DFT results

- indium zinc oxide (amorphous, 1 In per 3 Zn), Zn atom (bonded to 5 O; 3.84 Å from the defect) at an O vacancy (charge 0; the missing O was bonded to 1 In and 3 Zn; nearest metals Zn at 1.8 Å, Zn at 1.8 Å, Zn at 1.8 Å, In at 2.2 Å and Zn at 3.1 Å): r2SCAN (remark: such values missed their lab check; a learned potential made the glass; includes a lasting rearrangement of the glass) ⁶⁷Zn C_Q 19.6 MHz, electric-field-gradient (EFG) asymmetry η 0.58
- amorphous InGaZnO<sub>4</sub> with a low mass density of 5.53 g cm⁻³, Zn atom (bonded to 4 O at 1.91 to 1.97 Å), melt-quench model no. 1, without defects: LAK on r2SCAN geometries (remark: such values missed their lab check; a learned potential made the glass) ⁶⁷Zn C_Q 43.6 MHz
- amorphous In-Ga-Zn oxide (In:Ga:Zn = 2:1:2), Zn atom (bonded to 6 O at 2.00 to 2.49 Å), defect-free, quenched sample 3: r2SCAN (remark: such values missed their lab check; a learned potential made the glass) ⁶⁷Zn C_Q 13.9 MHz, electric-field-gradient (EFG) asymmetry η 0.85
- amorphous InGaZnO_x (In/Ga/Zn molar ratio 4/2/3), Zn atom (bonded to 4 O at 1.87 to 2.35 Å), melt-quench model no. 6, without defects: LAK on r2SCAN geometries (remark: such values missed their lab check; a learned potential made the glass; the sign means little, as η is near 1) ⁶⁷Zn C_Q -33.7 MHz
- amorphous InGaZnO_x (In/Ga/Zn molar ratio 1/1/2), Zn atom (neighbours O at 2.03, 2.08, 2.18 and 2.20 Å; H at 1.68 Å; nearest metal Zn at 2.94 Å; 1.68 Å from the defect) at interstitial H (charge -1; as H on metal; nearest metals Zn at 1.7 Å, In at 2.1 Å, Zn at 2.3 Å, Ga at 2.6 Å and In at 3.2 Å): HSE06 on r2SCAN geometries (remark: such values missed their lab check; a learned potential made the glass; usually not the lowest form at this charge) ⁶⁷Zn C_Q 5.9 MHz, electric-field-gradient (EFG) asymmetry η 0.41
- indium zinc oxide (amorphous, 1 In per 1 Zn), Zn atom (bonded to 4 O at 1.93 to 1.98 Å) (the higher in coupling of 2 such), melt-quench model no. 3, without defects: r2SCAN with semicore states (remark: such values missed their lab check; a learned potential made the glass) ⁶⁷Zn C_Q 30.2 MHz
- amorphous Ga-Zn oxide (Ga:Zn = 1:5), Zn atom (bonded to 4 O; 2.74 Å from the defect) at an O vacancy (charge +2; the missing O was bonded to 1 Ga and 2 Zn; nearest metals Zn at 2.3 Å, Zn at 2.6 Å, Zn at 2.7 Å, Zn at 2.7 Å and Ga at 3.1 Å): r2SCAN (remark: such values missed their lab check; a learned potential made the glass; includes a lasting rearrangement of the glass) ⁶⁷Zn C_Q 16.1 MHz, electric-field-gradient (EFG) asymmetry η 0.85
- amorphous InGaZnO_x (In/Ga/Zn molar ratio 2/1/1), Zn atom (bonded to 4 O at 1.89 to 2.16 Å), melt-quench model no. 1, without defects: r2SCAN (remark: such values missed their lab check; a learned potential made the glass) ⁶⁷Zn C_Q 48.0 MHz, electric-field-gradient (EFG) asymmetry η 0.17
- amorphous In-Ga-Zn oxide (In:Ga:Zn = 1:3:6), Zn atom (bonded to 5 O; 3.65 Å from the defect) at interstitial H (charge -1; as a hydroxyl; nearest metals Ga at 2.3 Å, Zn at 2.4 Å, Zn at 2.7 Å, Zn at 2.8 Å and In at 3.0 Å): r2SCAN (remark: such values missed their lab check; a learned potential made the glass; metals trap two of the electrons, and in HSE06 such forms are almost never as stable as charge +1) ⁶⁷Zn C_Q 19.4 MHz, electric-field-gradient (EFG) asymmetry η 0.89
- amorphous InGaZnO_x (In/Ga/Zn molar ratio 5/1/6), Zn atom (bonded to 4 O; 3.16 Å from the defect) at interstitial H (charge -1; as H on metal; nearest metals Zn at 1.7 Å, Zn at 1.8 Å, Zn at 2.7 Å, Zn at 3.1 Å and Zn at 3.2 Å): HSE06 on r2SCAN geometries (remark: such values missed their lab check; a learned potential made the glass; usually not the lowest form at this charge) ⁶⁷Zn C_Q 24.3 MHz
- amorphous In-Ga-Zn oxide (In:Ga:Zn = 5:1:3), Zn atom (bonded to 4 O; 2.71 Å from the defect) at an O vacancy holding two H (charge +2; as one H on metal and a hydroxyl; the missing O was bonded to 3 In and 1 Zn; nearest metals In at 2.1 Å, In at 2.1 Å, In at 2.6 Å, Zn at 2.7 Å and In at 3.6 Å): HSE06 on r2SCAN geometries (remark: such values missed their lab check; a learned potential made the glass; includes a lasting rearrangement of the glass) ⁶⁷Zn C_Q -25.0 MHz
- amorphous InGaZnO_x (In/Ga/Zn molar ratio 3/1/2), Zn atom (bonded to 4 O at 1.91 to 2.12 Å), melt-quench model no. 7, without defects: LAK on r2SCAN geometries (remark: such values missed their lab check; a learned potential made the glass) ⁶⁷Zn C_Q 28.5 MHz
- amorphous InGaZnO_x (In/Ga/Zn molar ratio 3/1/1), Zn atom (bonded to 4 O; 2.50 Å from the defect) at an O vacancy holding two H (charge 0; as two H on metals; the missing O was bonded to 3 In and 1 Ga; nearest metals Ga at 1.8 Å, In at 2.3 Å, In at 2.7 Å, In at 2.7 Å and In at 3.4 Å): LAK on r2SCAN geometries (remark: such values missed their lab check; a learned potential made the glass) ⁶⁷Zn C_Q -27.3 MHz
- amorphous InGaZnO_x (In/Ga/Zn molar ratio 2/1/3), Zn atom (bonded to 4 O; 3.45 Å from the defect) at an O vacancy holding one H (charge -1; as H on metal; the missing O was bonded to 2 In and 1 Zn; nearest metals Zn at 1.8 Å, In at 2.1 Å, In at 2.3 Å, In at 3.3 Å and In at 3.4 Å): HSE06 on r2SCAN geometries (remark: such values missed their lab check; a learned potential made the glass; metals trap two of the electrons, and in HSE06 such forms are almost never as stable as charge +1; includes a lasting rearrangement of the glass) ⁶⁷Zn C_Q -14.0 MHz